Computed values

Q: What does r²SCAN+rVV10+SOC give for V_Ta^0 (4-fold site) in T2-B2SiTa5 (32-atom simulation cell)?
A: The density of states within about 0.4 eV of the Fermi level is 0.287 states/eV per atom.

Task: estimate the WC result for AlPd2SbZr2 (1 1 0) (I-42d, #122) (6.6 Å slab) (remark: doubtful: it includes the strain energy of another functional's geometry).
Answer: surface energy 1.88 J/m2

Task: estimate the HSEsol result for MoTa5W6 (0 0 1) (Immm, #71) (20.3 Å slab).
Answer: density of states within about 0.2 eV of the Fermi level 0.543 states/eV per atom

Task: estimate the r²SCAN+SOC result for Bi_Se^0 in BiCa4NSe (Cmcm, #63) (28-atom simulation cell, with respect to the elemental phases) (remark: doubtful: it includes the strain energy of another functional's geometry).
Answer: defect formation energy 2.36 eV